formula  symmetry  system  theory  substitution energy [eV]
VIr₃  Pm-3m  point defect Hf_V, 1 in every 8 substituted  SevenNet-0 (machine-learned potential)  -1.21